DFT results

According to GGA-PBEsol, Ba2LaNdN2 [P4mm, No. 99] (remark: doubtful: the cell and its end members may not have kept one structure) has an E_mix (ref. BaLaN and BaNdN, both P4/nmm) of -7.008 meV/atom.